Simulation summary

1. tetragonal AgAl2Mn (No. 123), neutral Mn vacancy, simulation box of 32 atoms: r²SCAN+rVV10 density of states within about 0.4 eV of the Fermi level 0.331 states/eV per atom, spin polarisation near the Fermi level -9.17 %, net spin moment of the cell 19.41 μB, largest spin moment on one atom 3.052 μB
2. cubic NiTi2W (No. 225), neutral Ni on the W site, 32-atom cell, chemical potentials of the pure elements: HSE06 (remark: doubtful: it includes the strain energy of another functional's geometry) defect formation energy -0.80 eV
3. tetragonal Pd3Si4Y2Zn (No. 115), substitutional Au impurity at the Pd site (4-fold site), 1/12 substitution: PBEsol density of states within about 0.4 eV of the Fermi level 0.322 states/eV per atom
4. hexagonal Ca3Sn (No. 194), (10-11) face, 8.2 Å thick film: PBEsol density of states within about 0.2 eV of the Fermi level 1.023 states/eV per atom
5. MgCd2Hg4Te7 (P1), Al substituting for Cd (site 2 of 2), 1 in 4: r²SCAN (remark: doubtful) substitution energy 0.61 eV
6. HfNb3V2N6 (P3m1), neutral N vacancy (site 1 of 6), 48-atom cell: r²SCAN mean outward shift of the defect site's first shell of neighbours 0.010 Å, largest shift of a host atom 0.135 Å
7. monoclinic N3Ti2V (No. 11), (010) face, 7.4 Å thick film: PBEsol mean distance to the nearest neighbour 1.969 Å, distance between the film's outermost nuclei 5.920 Å, shortest distance between two atoms 1.894 Å
8. cubic F6Fr2GaRb (No. 225), neutral Fr vacancy, simulation box of 30 atoms: r²SCAN net spin moment of the cell 1 μB, largest spin moment on one atom 0.102 μB
9. rhombohedral GePt2SiZr2 (No. 160): r²SCAN computed band gap 1.42 eV
10. orthorhombic Au4Pd3Y (No. 71), (010) face, 10.3 Å thick film: PBEsol surface energy 1.44 J/m2
11. LaNbO4 (P21), neutral O vacancy (site 1 of 4), 24-atom cell, from the pure elements: PBEsol defect formation energy 5.53 eV
12. InNTi2 MAX phase: MS1 density of states within about 0.4 eV of the Fermi level 0.499 states/eV per atom
13. fluorite-type CoSi2 (Fm-3m), In substituting for Co, 1 in 16: optB86b-vdW density of states within about 0.4 eV of the Fermi level 0.319 states/eV per atom
14. cubic LaMgRh4 (No. 216), neutral La vacancy, 24-atom cell, chemical potentials of the pure elements: SCAN+rVV10 (remark: doubtful: it includes the strain energy of another functional's geometry) defect formation energy 4.08 eV
15. In2Ga6P7As (R3m), Si substituting for Ga (site 5 of 6), 1 in 18: HSE06 computed gap between filled and empty levels 0.000 eV
16. tetragonal Br5ClK2S (No. 107): PET-MAD-S 1.6+D3(BJ) (machine-learned potential) energy of formation -1.15 eV/atom